Simulation summary

| Compound | Space group | Theory | Average DOS within approximately ±0.2 eV of the Fermi level [states/eV per atom] |
|---|---|---|---|
| ZrPtGe2Si2 | C2 | DFT (LDA) | 0.512 |